When Ag on Zr's site in monoclinic ZrO2 (P21/c) (net spin 1 μB at charge -2 and 0 μB at charge -3) is calculated with DD-r2SCAN (remark: such values missed their lab check), the vertical emission energy if radiative (electron capture at charge -2) is 1.56 eV and the vertical photoionization energy (electron release from charge -3) is 3.97 eV.